the ligand detachment step Mo((CH3)3CN)2(ad) → Mo((CH3)3CN)(ad) + (CH3)3CN(ad) on the (110) facet of Mo was studied in harmonic transition-state theory on rev-vdW-DF2 (remark: this method missed its lab check on barriers; a ligand is bound by another atom than usual; the saddle is mainly another motion than the bond's breaking), where its log10 of the forward rate coefficient in s⁻¹ at 200 °C equals 8.0, its log10 of the forward rate coefficient in s⁻¹ at 300 °C equals 8.9 and its log10 of the forward rate coefficient in s⁻¹ at 400 °C equals 9.6.
the reaction Ru(CH2CHCH2)(CH2CHCH)(cod)* → Ru(CH2CHCH2)(cod)* + CH2CHCH* on Ru(0001) (cod: 1,5-cyclooctadiene) was studied in harmonic transition-state theory on rev-vdW-DF2 (remark: this method missed its lab check on barriers), where its log10 of the forward rate coefficient in s⁻¹ at 200 °C equals 6.0, its log10 of the forward rate coefficient in s⁻¹ at 300 °C equals 7.4, its log10 of the forward rate coefficient in s⁻¹ at 400 °C equals 8.3 and its base-10 logarithm of the per-site reverse rate constant in s⁻¹ at 300 °C and unit coverages equals 5.4.